First-principles data

- amorphous gallium zinc oxide with an atomic Ga:Zn ratio of 2:1, Ga atom (bonded to 4 O; 3.51 Å from the defect) at an O vacancy holding one H (charge -1; as H on metal; the missing O was bonded to 3 Ga; nearest metals Ga at 1.5 Å, Ga at 2.0 Å, Zn at 2.7 Å, Ga at 2.8 Å and Zn at 3.4 Å): HSE06 on r2SCAN geometries (remark: such values missed their lab check; a learned potential made the glass; metals trap two of the electrons) ⁷¹Ga C_Q 21.3 MHz
- a-In–Ga–Zn–O with cation ratio In:Ga:Zn = 1:4:1, Ga atom (with a share of the trapped electrons; neighbours O at 1.87, 1.94 and 1.95 Å; nearest metal Ga at 2.46 Å; 1.35 Å from the defect) at an O vacancy (charge 0; the missing O was bonded to 3 Ga; nearest metals Ga at 1.4 Å, Ga at 1.7 Å, Ga at 2.0 Å, Ga at 3.3 Å and Ga at 3.7 Å): LAK on r2SCAN geometries (remark: such values missed their lab check; a learned potential made the glass; includes a lasting rearrangement of the glass) ⁷¹Ga C_Q -28.3 MHz, η_Q 0.28
- amorphous In-Ga oxide (In:Ga = 1:2), Ga atom (bonded to 4 O and 1 H; to 4 O without the defect; 1.84 Å from the defect) at an O vacancy holding two H (charge 0; as two H on metals; the missing O was bonded to 3 Ga; nearest metals Ga at 1.9 Å, Ga at 2.3 Å, Ga at 2.7 Å, Ga at 3.0 Å and Ga at 3.3 Å): r2SCAN meta-GGA (remark: such values missed their lab check; a learned potential made the glass; includes a lasting rearrangement of the glass) ⁷¹Ga C_Q 21.5 MHz, η_Q 0.39
- a-In–Ga–Zn–O with cation ratio In:Ga:Zn = 2:3:1, Ga atom (bonded to 4 O; 3.93 Å from the defect) at an O vacancy with one H 6.0 Å away (charge -1; as H on metal; the missing O was bonded to 1 In and 2 Ga; the metals nearest to the vacant site are In at 2.0 Å, Zn at 2.3 Å, Ga at 2.5 Å, Ga at 3.0 Å and In at 3.1 Å): LAK on r2SCAN geometries (remark: such values missed their lab check; a learned potential made the glass; it may ionize in a larger cell; metals trap two of the electrons, and in HSE06 such forms are almost never as stable as charge +1) ⁷¹Ga C_Q 12.5 MHz
- amorphous Ga2O3, Ga atom (bonded to 5 O; 3.77 Å from the defect) at an O vacancy (charge 0; the missing O was bonded to 3 Ga; nearest metals Ga at 1.6 Å, Ga at 1.6 Å, Ga at 2.7 Å, Ga at 3.1 Å and Ga at 3.6 Å): r2SCAN meta-GGA (remark: such values missed their lab check; a learned potential made the glass; the sign means little, as η is near 1) ⁷¹Ga C_Q -9.5 MHz, η_Q 0.97
- amorphous gallium zinc oxide with an atomic Ga:Zn ratio of 5:1, Ga atom (bonded to 4 O at 1.81 to 1.92 Å), defect-free, melt-quenched sample 6: r2SCAN with semicore states (remark: such values missed their lab check; a learned potential made the glass) ⁷¹Ga C_Q -22.5 MHz
- amorphous indium gallium oxide with an atomic In:Ga ratio of 1:1, Ga atom (bonded to 4 O at 1.81 to 1.88 Å), defect-free, melt-quenched sample 5: r2SCAN with semicore states (remark: such values missed their lab check; a learned potential made the glass; the sign means little, as η is near 1) ⁷¹Ga C_Q 15.2 MHz
- amorphous gallium zinc oxide with an atomic Ga:Zn ratio of 1:1, Ga atom (bonded to 5 O; to 4 O without the defect; 2.78 Å from the defect) at interstitial H (charge +1; as a hydroxyl; nearest metals Zn at 2.2 Å, Zn at 2.5 Å, Ga at 2.7 Å, Zn at 2.7 Å and Ga at 2.8 Å): LAK on r2SCAN geometries (remark: such values missed their lab check; a learned potential made the glass; includes a lasting rearrangement of the glass) ⁷¹Ga C_Q 11.1 MHz